Calculated properties

Within DFT-PBEsol, Mg7S2Se3Te2 (space group R3m) (ε_biax = +1% in the (0001) plane) (remark: without LO-TO splitting) is found to have a highest zone-center phonon frequency of 377 cm-1.